First-principles data

Calculations on Zr–O bond cleavage by HF in the zirconium silicate cluster model Zr(OSiH$_3$)$_2$(OH)-OSiH$_3$ in aqueous solution (3 additional explicit waters, etchant concentration 1 mol/L, via initial coordination of the entering group to the metal) with ωB97M-V/SMD//B3LYP-D4 (remark: this method missed its lab check; includes the metal's uptake of water; the metal may hold too few waters; forms with a further bridge, which can be much lower, were left out) yield a G(reactant complex) − G(separated reactants) at 25 °C of -47.1 kJ mol⁻¹, a relative Gibbs energy of TS1 (Zr-F formation, 25 °C, separated reactants taken as zero) of -5.9 kJ mol⁻¹, a G$_{rel}$ of the 1st intermediate (intact bond, new metal-bound group other than H2O, T = 25 °C, referenced to separated reactants) of -70.6 kJ mol⁻¹, a ΔG‡ of TS2 (2 H transfers) measured from the separated reactants at 25 °C of -35.1 kJ mol⁻¹, a Gibbs free energy change at 25 °C from the separated reactants to the second intermediate, with the bond intact and a new non-water ligand on the metal center of -48.2 kJ mol⁻¹ and a Gibbs free energy of TS3 (Zr-O bond cleavage) relative to the separated reactants at 25 °C of -14.1 kJ mol⁻¹. With DFT-r2SCAN, we obtain for HfO$_2$:Al (Pca2₁, 12.5% cation-site substitution, 3.12% of O sites vacant for charge balance) (ε$_{xx}$ = ε$_{yy}$ = +2% referred to the polar phase's (001) plane, this phase's own lowest-energy orientation, one SQS realization, Hf$_{28}$Al$_4$O$_{62}$) (remark: not checked against measurements; the best-oriented polar phase is strongly distorted) a smallest of the three pseudocubic lattice parameters of 4.950 angstrom, an intermediate-length cell edge in the pseudocubic setting of 5.082 angstrom and a maximum pseudocubic lattice parameter of 5.383 angstrom. Calculations on bixbyite-type Y$_2$O$_3$(111) with 1.5 HBr per nm² adsorbed on the clean surface (simulation cell with a 1.94 nm² cross-section parallel to the surface) with rev-vdW-DF2//r2SCAN+rVV10 yield a vacuum level offset between the modified and unmodified surfaces (modified minus unmodified), referenced to the bulk-like region of the slab of 0.27 eV. Calculations on the gas-phase dissociative electron attachment e⁻ + TaF4(NHMe) → TaF3(NHMe)⁻ + F with CCSD(T)//ωB97X-D3(BJ) (remark: not checked against measurements) yield a 0 K thermochemical limit for the reaction of 4.71 eV. With PBEsol ΔSCF on r2SCAN+rVV10 geometries, we obtain for an N atom (bonded to 2 H and C, and to Ti of the surface) of intact adsorbed aniline on hydroxylated (001) face of anatase-phase TiO$_2$ bearing 4.7 terminal OH groups per square nanometer (at a coverage of 0.78/nm²) (remark: the real surface's full reconstruction is left out) a N 1s core-level binding energy (CLBE, from the surface's pre-adsorption vacuum level, aligned to one measured peak) of 405.61 eV. Calculations on the etch step *Sn + *OH + HF(g) + HF(g) → *Sn-F + HF(g) + H2O(g) (HF turning OH into H2O, with a second HF as the proton's relay) on hydroxylated rutile SnO2(110), with 4.7 terminal OH and 4.7 bridging OH per nm² (computational cell spanning 1.29 nm² in the surface plane) with rev-vdW-DF2//r2SCAN+rVV10 (remark: not checked against measurements; sensitive to the slab's thickness) yield a total binding energy of the two coadsorbed reactants relative to the free molecules and surface (negative if bound) of -1.14 eV, a ΔE (separated reactants → separated products) of -0.18 eV, an energy change on forming the adsorbed products from the separated reactants of -1.29 eV and an energy cost of releasing both volatile products from the surface into the gas phase of 1.11 eV. Calculations on a Ga atom (bonded to 4 O; 3.88 Å from the defect) at an O vacancy holding two H (charge +2; as one H on metal and a hydroxyl; the missing O was bonded to 2 Ga and 1 Zn; nearest metals Zn at 1.7 Å, Ga at 1.8 Å, Ga at 3.1 Å, Ga at 3.3 Å and Ga at 3.3 Å) in amorphous Ga-Zn oxide (Ga:Zn = 2:1) with LAK on r2SCAN geometries (remark: such values missed their lab check; a learned potential made the glass; includes a lasting rearrangement of the glass) yield a ⁷¹Ga quadrupolar coupling constant C_Q of 12.8 MHz. With RPBE ΔSCF on r2SCAN+rVV10 geometries, we obtain for a C atom (bonded to 2 H, C and Si) of intact adsorbed (3-aminopropyl)triethoxysilane on adsorbate-free Ru (0001) facet (at a coverage of 0.63/nm²) (remark: not checked against measurements) a core-level C 1s binding-energy shift (relative to C bonded to 2 H, C and Si in gaseous APTES, after adding the adsorbate-free surface's work function) of -0.05 eV. Calculations on the insertion channel of the gas-phase SiHCl + SiHCl$_3$ reaction leading to SiH$_2$ClSiCl$_3$ with transition-state theory with Eckart tunneling on CCSD(T)//ωB97X-D3(BJ) (remark: the same calculation in ωB97M-V missed its lab check on rates; may be far slower at low pressure) yield a log10 k at 100 °C (high-pressure limit, k in cm³ molecule⁻¹ s⁻¹) of -17.1, a log10 k at 200 °C (high-pressure limit, k in cm³ molecule⁻¹ s⁻¹) of -16.6, a log10 k at 300 °C (high-pressure limit, k in cm³ molecule⁻¹ s⁻¹) of -16.2 and a log10 k at 400 °C (high-pressure limit, k in cm³ molecule⁻¹ s⁻¹) of -15.9. With r2SCAN+rVV10//rev-vdW-DF2, we obtain for O adatom on the Mo(321) surface with an initial I areal density of 5.4 nm⁻² (1.11 nm² of surface per periodic cell) (remark: the same calculation in rev-vdW-DF2 missed its lab check on clean surfaces) a formation energy with H$_2$O(g) and H$_2$(g) as reference states of -1.37 eV and an adsorption energy relative to that on the clean surface (positive = destabilized) of 0.58 eV. Calculations on a $\mathrm{N_{O}}$-$\mathrm{F_{O}}$ pair in ferroelectric orthorhombic HfO$_2$ (charge -1, spin 1/2, on the O site with 3 Hf at a mean 2.10 Å and the O site with 4 Hf at a mean 2.18 Å, about C1 symmetry, nucleus: Hf with 7 O at 2.04 to 2.24 Å, 3.37 Å from the atom with the most spin) with r2SCAN on HSE06 geometries (remark: hardly checked against measurements for such a metal; this charge is never the stable one; the electron may be partly the host's own; the orbital term is left out, and may be large; the isotropic part lacks core polarization) yield an A$_{iso}$(¹⁷⁷Hf) of 29.0 MHz and a ¹⁷⁷Hf anisotropic hyperfine parameter b (A∥ = a + 2b) of -0.89 MHz. Calculations on cleavage on the (111) plane of Cu3Au (Pm-3m) (L12 structure, cut between atomic planes 2.16 Å apart, with Cu and Au outermost on both sides) with PBEsol on rescaled r2SCAN geometries (remark: not checked against measurements) yield a relaxed work of separation W$_{sep}$ in the 1×1 surface cell (both surfaces combined) of 2.83 J/m², a rigid W$_{sep}$ (both faces together, unrelaxed) of 2.87 J/m² and a critical stress σ$_c$ for rigid cleavage, estimated at the r²SCAN peak-stress opening of 21.3 GPa. With r2SCAN molecular dynamics, we obtain for the recoil ejection of H from the surface of clean Ge(100)-p(2×2) buckled-dimer surface after addition of 1.6 HCl per nm² (H atom 0.51 Å below the topmost atom, with 1 H-Ge bond to the surface, 3.286 eV recoil along the outward surface normal, 1.28 nm² cell, 0 K, single trajectory) an upward displacement of the H atom at 2.28 fs of 0.53 angstrom, an upward displacement of the H atom at 5.34 fs of 1.05 angstrom, an upward displacement of the H atom at 10 fs of 1.56 angstrom and an upward displacement of the H atom at 16.69 fs of 2.05 angstrom. With r2SCAN+rVV10, we obtain for sphalerite-structure AlN:(In,Lu) with 4.17 at.% In and 4.17 at.% Lu relative to all cations (zero stress, one Al$_{44}$In$_2$Lu$_2$N$_{48}$ special quasirandom structure (SQS)) (remark: not checked against measurements) a ΔE relative to wurtzite of 50.1 meV per formula unit. Calculations on H interstitial in an amorphous In-Sb mixed oxide (In:Sb = 5:1 by moles of metal) (averaged over sites, Fermi level at E$_C$, chemical potential from ½H$_2$) with DFT-HSE06 (remark: a learned potential made the glass; not checked against measurements) yield a defect formation energy, q = +1 of -1.27 eV and an E$_f$ (q = -1, hydride only at q = -1) of 1.66 eV. Calculations on the reaction 5 Ti(CH3)2Cp2(g) + 3 SiH3CH3(g) → Ti5Si3(s) + 10 CpH(g) + 13/2 C2H4(g) + 6 H2(g) with rev-vdW-DF2 (remark: this method missed its lab check, putting depositions too far uphill) yield a reaction energy without zero-point or thermal corrections of 10.48 eV, a free energy change of the reaction at 200 °C, 1 bar of each gas of -0.28 eV, a free energy change of the reaction at 300 °C, 1 bar of each gas of -2.32 eV and a free energy change of the reaction at 400 °C, 1 bar of each gas of -4.31 eV. Calculations on the initial intermediate in aqueous-phase Si–O bond breaking by HF in the Si(OH)$_2$F–OSiH$_3$ cluster model of SiO$_2$ (1 further explicit water, etchant at 1 mol/L, associative path; at this point: adduct) with ωB97M-V/SMD//B3LYP-D4 yield a WBI(Si–O_leaving) of 0.70, a charge of the central Si in Knizia's intrinsic atomic orbital scheme of 1.99 e and an IAO charge on the leaving O of -1.03 e. Calculations on the aqueous oxidation of the Si-H bond of Si(OH)$_3$-H by H$_2$O$_2$ with F⁻ (extra explicit H2O: 3, etchant: 1 M and preassociated, oxidation: multistep) with LC-ωPBE-D3(BJ)/SMD//B3LYP-D4 (remark: this method missed its lab check; the change with temperature is unreliable) yield a log₁₀(k$_{TST}$/s⁻¹) per bond (80 °C, [preassociated etchant] = 1 M) of -6.8. With DFT-r2SCAN, we obtain for an O atom (bonded to 2 In and 2 Zn; 3.64 Å from the defect) at interstitial H (charge -1; as H on metal; nearest metals Zn at 1.6 Å, Zn at 1.7 Å, In at 2.8 Å, Zn at 2.8 Å and Zn at 3.3 Å) in amorphous indium-zinc oxide (1:2 In:Zn) (remark: not checked against measurements; a learned potential made the glass; usually not the lowest form at this charge; without the cell's charged background, about 0.2 eV higher per unit of positive charge; with the core hole its sign may differ) a ΔE$_B$(O 1s, initial state) with respect to the pristine-film O average of -0.14 eV and a defect-induced initial-state shift in the O 1s binding energy of the same atom of -0.18 eV. Calculations on an O atom (bonded to 1 Ga and 3 Zn; 3.54 Å from the defect) at interstitial H (charge +1; as a hydroxyl; nearest metals Zn at 2.3 Å, Ga at 2.3 Å, Zn at 2.4 Å, Ga at 2.6 Å and Ga at 2.6 Å) in amorphous gallium-zinc oxide (1:1 Ga:Zn) with DFT-r2SCAN (remark: such values missed their lab check; a learned potential made the glass) yield a ¹⁷O NMR quadrupolar coupling parameter C_Q of 2.92 MHz and a quadrupole asymmetry parameter η of 0.74. With DFT-r2SCAN, we obtain for a $\mathrm{H_{i}}$-$\mathrm{In_{Ga}}$ pair in wurtzite GaN (charge +1, atom: Ga with 4 N at 1.91 to 2.04 Å, 2.1 Å from the defect) a ground-state Bader charge of Ga of 1.60 e and a Δq$_{Bader}$(Ga) relative to the pristine bulk of -0.01 e. Calculations on a zero-bias junction of w-AlN(0001) with Ti-terminated TiN(111) on both sides (8 cation planes thick, rock-salt TiN strained to fit the film, abrupt single-domain model, with 1/3 N added for each outermost cation at its top interface, at the top electrode) with PBEsol with a finer k-mesh on r2SCAN+rVV10 geometries (remark: the same calculation in r2SCAN+rVV10 missed its lab check; includes any change in the interface's bonding) yield an n-type Schottky barrier for P away from the electrode relative to P toward it of -0.09 eV. With LAK on r2SCAN geometries, we obtain for an In atom (bonded to 6 O; 3.78 Å from the defect) at an O vacancy holding one H (charge -1; as H on metal; the missing O was bonded to 4 In; nearest metals In at 2.0 Å, In at 2.4 Å, Zn at 2.6 Å, In at 2.8 Å and In at 2.8 Å) in a-InGaZnO (In:Ga:Zn = 10:1:1) (remark: such values missed their lab check, which had only other elements; a learned potential made the glass; it may ionize in a larger cell; metals trap two of the electrons, and in HSE06 such forms are almost never as stable as charge +1; includes a lasting rearrangement of the glass) a ¹¹⁵In quadrupole coupling C_Q (eQV_zz/h) of 241 MHz. Calculations on a $\mathrm{F_{i}}$-$\mathrm{Cl_{O}}$ pair in m-ZrO$_2$ (charge +1, spin 1/2, on the O site with 3 Zr at a mean 2.09 Å, about C1 symmetry, nucleus: Zr with 7 O at 2.06 to 2.26 Å, 2.26 Å from the atom with the most spin) with DD-PBE0 on HSE06 geometries (remark: this charge is never the stable one; the isotropic part lacks core polarization) yield a ⁹¹Zr dipolar hyperfine term T (A∥ = a$_{iso}$ + 2T) of 0.40 MHz.